First-principles data

crystal	symmetry	case	functional	remark	surface energy per unit area [J/m2]
Bi3Ca2	C2/m	(010)-oriented surface, slab thickness = 9.0 Å	PET-OMat-S (machine-learned potential)	doubtful	0.6
YbMgGe	Pnma	(100) surface, 3.6 Å film	DFT (r2SCAN)	-	0.9
In2AsSb	I-42d	(110)-oriented surface, slab thickness = 8.9 Å	r²SCAN+SOC	doubtful: it includes the strain energy of another functional's geometry	0.5
Pd6SiSb2	P-62m	(10-10)-oriented surface, slab thickness = 12.1 Å	DFT-LDA	doubtful: it includes the strain energy of another functional's geometry	1.2